DFT results

Calculations on gaseous AlPhCl2 (name: dichloro(phenyl)aluminium) with ωB97X-D3(BJ) yield a ZPE of 2.589 eV.

With ωB97X-D3(BJ), we obtain for gaseous SiH2ClBr (name: bromochlorosilane) a ZPE of 0.553 eV, a lowest harmonic vibrational wavenumber of 156 cm-1 and an ω<sub>max</sub> (harmonic) of 2313 cm-1.

With ωB97X-D3(BJ), we obtain for gaseous GeH2(NMe3) (name: dihydrido(trimethylamine)germanium) a ZPE of 3.769 eV.

With ωB97X-D3(BJ), we obtain for gaseous Ir(NO)⁺ (doublet, cation of: nitrosyliridium) a ZPE of 0.212 eV.

Calculations on gaseous NbCl4(SMe)⁻ (doublet, anion of: tetrachloro(methanethiolato)niobium) with ωB97X-D3(BJ) yield a ZPE of 1.209 eV.

Calculations on gaseous SnCl2(OH)⁻ (singlet, anion of: dichloro(hydroxo)tin) with ωB97X-D3(BJ) yield a ZPE of 0.397 eV, a lowest harmonic vibrational wavenumber of 101 cm-1 and an ω<sub>max</sub> (harmonic) of 3878 cm-1.

With ωB97X-D3(BJ), we obtain for gaseous RhH(CO)⁻ (doublet, anion of: carbonylhydridorhodium) a ZPE of 0.351 eV, a lowest harmonic vibrational wavenumber of 207 cm-1 and an ω<sub>max</sub> (harmonic) of 1993 cm-1.

Calculations on gaseous NiHF (name: fluorohydridonickel) with ωB97X-D3(BJ) yield a ZPE of 0.181 eV.

With ωB97X-D3(BJ), we obtain for gaseous SbF2Br⁺ (doublet, cation of: bromodifluoroantimony) a ZPE of 0.124 eV.

Calculations on gaseous SiH3(iPr)⁺ (doublet, cation of: isopropylsilane) with ωB97X-D3(BJ) yield a ZPE of 3.156 eV.

With ωB97X-D3(BJ), we obtain for gaseous WF(NH2) (name: amidofluorotungsten) (remark: a ground state's spin is unsure) a ZPE of 0.707 eV, a lowest harmonic vibrational wavenumber of 133 cm-1 and an ω<sub>max</sub> (harmonic) of 3684 cm-1.

With ωB97X-D3(BJ), we obtain for gaseous SnMe3(iPr)⁺ (doublet, cation of: isopropyltrimethyltin) a ZPE of 5.461 eV.

Calculations on gaseous YCl3(C2H4)⁺ (doublet, in loosely held pieces, cation of: trichloro(ethylene)yttrium) with ωB97X-D3(BJ) (remark: DFT may falsely share the charge between the ion's pieces) yield a ZPE of 1.525 eV.

With ωB97X-D3(BJ), we obtain for gaseous MoClI⁺ (quartet, cation of: chloroiodomolybdenum) a ZPE of 0.052 eV.

Calculations on gaseous CoOF (name: fluorooxocobalt) with ωB97X-D3(BJ) yield a ZPE of 0.112 eV.

With ωB97X-D3(BJ), we obtain for gaseous MoO2(OH)2⁺ (doublet, cation of: dihydroxodioxomolybdenum) a ZPE of 0.874 eV, a lowest harmonic vibrational wavenumber of 217 cm-1 and an ω<sub>max</sub> (harmonic) of 3800 cm-1.

With ωB97X-D3(BJ), we obtain for gaseous GaMe2(OMe) (name: methoxodimethylgallium) a ZPE of 3.093 eV.

Calculations on gaseous TeO2(OH)⁻ (singlet, anion of: hydroxodioxotellurium) with ωB97X-D3(BJ) yield a ZPE of 0.502 eV, a lowest harmonic vibrational wavenumber of 192 cm-1 and an ω<sub>max</sub> (harmonic) of 3817 cm-1.

Calculations on gaseous PH(NH2)⁻ (singlet, anion of: amidohydridophosphorus) with ωB97X-D3(BJ) yield a ZPE of 0.904 eV, a lowest harmonic vibrational wavenumber of 448 cm-1 and an ω<sub>max</sub> (harmonic) of 3592 cm-1.

With ωB97X-D3(BJ), we obtain for gaseous [(GaI3)2]⁺ (doublet, rearranged, cation of: gallium triiodide dimer) a ZPE of 0.151 eV, a lowest harmonic vibrational wavenumber of 32 cm-1 and an ω<sub>max</sub> (harmonic) of 321 cm-1.

Calculations on gaseous TiCl3(OPh)⁺ (doublet, cation of: trichloro(phenoxo)titanium) with ωB97X-D3(BJ) yield a ZPE of 2.707 eV.

With ωB97X-D3(BJ), we obtain for gaseous HfCl2(NMe2)⁻ (singlet, anion of: dichloro(dimethylamido)hafnium) a ZPE of 2.256 eV.

With ωB97X-D3(BJ), we obtain for gaseous TaCl3Br2⁻ (doublet, anion of: dibromotrichlorotantalum) a ZPE of 0.138 eV, a lowest harmonic vibrational wavenumber of 46 cm-1 and an ω<sub>max</sub> (harmonic) of 370 cm-1.

With ωB97X-D3(BJ), we obtain for gaseous WF(OH)⁺ (quartet, cation of: fluoro(hydroxo)tungsten) a ZPE of 0.421 eV.

With ωB97X-D3(BJ), we obtain for gaseous Ni(CO)2(OH2) (name: aquadicarbonylnickel) a ZPE of 1.102 eV, a lowest harmonic vibrational wavenumber of 67 cm-1 and an ω<sub>max</sub> (harmonic) of 3947 cm-1.

With ωB97X-D3(BJ), we obtain for gaseous GaH3(SMe2)⁺ (doublet, in loosely held pieces, cation of: (dimethyl sulfide)trihydridogallium) (remark: DFT may falsely share the charge between the ion's pieces) a ZPE of 2.605 eV.

Calculations on gaseous MgCp2⁻ (doublet, anion of: bis(cyclopentadienyl)magnesium) with ωB97X-D3(BJ) (remark: the ion is at best metastable) yield a ZPE of 4.481 eV.

Calculations on gaseous RuF2(CO)4 (name: tetracarbonyldifluororuthenium) with ωB97X-D3(BJ) yield a ZPE of 1.049 eV.

Calculations on gaseous Ru(CO)5⁻ (doublet, anion of: pentacarbonylruthenium) with ωB97X-D3(BJ) yield a ZPE of 1.054 eV.

Calculations on gaseous In(NMe2)3 (name: tris(dimethylamido)indium) with ωB97X-D3(BJ) yield a ZPE of 6.672 eV.

Calculations on gaseous Ta(NtBu)(OH)3⁺ (doublet, cation of: (tert-butylimido)trihydroxotantalum) with ωB97X-D3(BJ) yield a ZPE of 4.464 eV.

Calculations on gaseous GeOCl⁺ (singlet, cation of: chlorooxogermanium) with ωB97X-D3(BJ) yield a ZPE of 0.120 eV.